DFT results

| compound | space group | case | functional | calculated E_g (direct) [eV] |
|---|---|---|---|---|
| RbCaSb (100) | No. 129 | 8.0 Å film | DFT (PBEsol) | 0.834 |
| Pb₂Sn₄S₃Se₃ (101̄0) | No. 164 | 10.8 Å film | BEEF-vdW | 0.454 |